First-principles data

With HSE06-D3(BJ)//r2SCAN+rVV10, we obtain for the etch step (*O)3Si(CH3) + HF(g) + HF(g) → (*O)2SiF(CH3) + *OH + HF(g) (HF breaking the Si-O back bond, with a second HF as the proton's relay) on α-cristobalite SiO$_{2}$ (101) slab, Si-CH$_{3}$ coverage 4.9 nm⁻² (1.63 nm² cell) (remark: the saddle covers only a later part of the step) a calculated gap of the thin slab with its surface states (at the transition state) of 7.31 eV.